Calculated properties

PBEsol predicts that the (110) facet of copper (19.3 Å slab) (remark: doubtful: it includes the strain energy of another functional's geometry) has a γ_surf of 1.82 J/m². As measured, Cu (Fm-3m) has a mean surface energy of 1.67 J/m² (solid-vapour, used for boundary data at 1065 C).
r2SCAN gives the (11-20) facet of trigonal ordered Sn0.5Ge0.25Si0.25 in P3m1 (H-terminated 6.3 Å slab) a calculated minimum direct band gap of 2.180 eV.
rev-vdW-DF2 predicts that trigonal Sn2PtS4Se2 in P-3m1 has an a of 3.705 Å and a lattice parameter c of 16.85 Å.
LDA predicts that trigonal Mn3Se2Te in P-3m1 has a highest spin magnetic moment among all atomic sites of 4.435 Bohr magnetons.
PBE+D3(BJ) predicts that the (010) surface of Ga2AlSbAs2 in Imm2 (8.3 Å film) has a calculated minimum direct band gap of 0.972 eV.
r2SCAN gives an Al-for-Cd substitution (AlCd) in rhombohedral CdSiCTe in R3m (1 out of 7) an a of 3.885 Å, a lattice parameter c of 20.17 Å, a ⟨dNN⟩ (dopant site, 3-fold coordination) of 1.995 Å and a relative variation of the volume per atom of -2.386 %.
PET-MAD-S 1.6+D3(BJ) (machine-learned potential) gives monoclinic ordered MoS1.75Se0.25 in Cm an E_f of -1.03 eV/atom.
WC predicts that C15 ZrCo2 has a DOS near EF (about ±0.4 eV) of 1.273 states/eV per atom.
PBEsol predicts that the (100) facet of orthorhombic ordered In0.4Al0.6P in Imm2 (8.0 Å slab) has a nearest-neighbor distance averaged over all atoms of 2.379 Å, a film thickness measured between the outermost atomic centers of 6.612 Å and a separation of the closest pair of atoms of 2.324 Å.
HSE06 predicts that the (11-20) facet of α-alane (aluminum trihydride) (11.0 Å slab) has an ionization potential (IP) of 7.27 eV.
r2SCAN+D3(BJ)-ATM predicts that a sheet of beta-InSe in P63/mmc (3 layers) has a harmonic average of the effective mass of holes over crystal directions of 3.083 m0.
r2SCAN predicts that a Sn-for-Bi substitution (SnBi) in rhombohedral ScBiAl2O6 in R3 (1 out of 4) has an a of 5.216 Å, a lattice parameter c of 13.18 Å, a ⟨dNN⟩ (dopant site, 6-fold coordination) of 2.269 Å and a relative variation of the volume per atom of -0.518 %.
PBEsol predicts that CaCdSn in P31m has a DOS near EF (about ±0.4 eV) of 0.156 states/eV per atom.
r2SCAN predicts that the (100) facet of orthorhombic ordered Ge0.5Si0.5O2 in Cmmm (15.2 Å slab) has a γ_surf of 1.41 J/m².
SevenNet-0 (machine-learned potential) predicts that a neutral Ca antisite on the Li site (CaLi) (next to 3 Li and 3 Si) in rhombohedral Li4CaMgSi2 in R3m (relative to the pure elements, supercell of 32 atoms) has a defect formation energy of 0.08 eV.
WC predicts that the (110) facet of tetragonal PtNiSi2 in P4mm (6.9 Å slab) has a work function Φ of 4.94 eV.
PET-OMAD-S (machine-learned potential) gives orthorhombic TiVSi4 in F222 a cell volume per atom of 13.1 Å³ per atom.
AM05 gives the (110) surface of rock-salt NaBr in Fm-3m (12.6 Å film) a γ_surf of 0.27 J/m². In experiments on NaBr (Fm-3m), the surface energy is 0.178 J/m² ((001) face, extrapolated to 0 K, cleavage or contact angle).
PBE predicts that rhombohedral MnZrO3 in R3c (remark: not the ground state; doubtful) has a harmonic average of the effective mass of holes over crystal directions of 2.785 m0.
MACE-MPA-0 (machine-learned potential) gives NaLiS3 in Cmc21 an elastic-constant Debye temperature TD of 217.9 K.
PBEsol gives monoclinic HfZr2TiSi4 in Pm a DOS near EF (about ±0.4 eV) of 0.348 states/eV per atom.
r2SCAN gives the (11-20) facet of hexagonal TiMoN2 in P63/mmc (7.2 Å slab) (remark: doubtful: it includes the strain energy of another functional's geometry) a γ_surf of 2.54 J/m².
SevenNet-0 (machine-learned potential) predicts that Ti2GeO6 in C2 has a polycrystalline transverse sound velocity of 2.497 km/s and an elastic-constant Debye temperature TD of 309.1 K.
LDA gives the (010) facet of monoclinic sodium sulfhydrate in P21/m (9.0 Å slab) a γ_surf of 0.35 J/m².
PBEsol predicts that monoclinic ordered Ga0.8Al0.2Bi in Cm has a DOS near EF (about ±0.4 eV) of 0.100 states/eV per atom.
r2SCAN predicts that a 2D form of Y4C4IBr3 (remark: doubtful) has a work function Φ of 4.38 eV.
RPBE predicts that a Ni-for-Si substitution (NiSi) (site 1 of 2) in trigonal ordered Ba0.5Sr0.5Si2 in P-3m1 (1 out of 16) has a DOS near EF (about ±0.4 eV) of 0.373 states/eV per atom.
MACE-MPA-0 (machine-learned potential) predicts that a neutral Ge vacancy (VGe) in rhombohedral ordered Sn0.75Ge0.25Te in R3m (relative to the pure elements, supercell of 32 atoms) has a defect formation energy of 0.14 eV.
EAM (force field) gives monoclinic TiMo2 in P21/m (remark: without LO-TO splitting) a top zone-centre optical mode of 312 cm-1.
r2SCAN predicts that the (100) facet of tetragonal ordered Si2.5Ge1.5C in I-4m2 (5.4 Å slab) (remark: doubtful: it includes the strain energy of another functional's geometry) has a γ_surf of 1.25 J/m².
PBE+D3(BJ) gives a 2D form of SnGe2Si3P6 an ionization potential (IP) of 5.63 eV.
PBEsol predicts that a neutral Co-on-Cu antisite in Cu2CoSnS4 in I-42m (32-atom cell, from the pure elements) has a defect formation energy of 0.41 eV.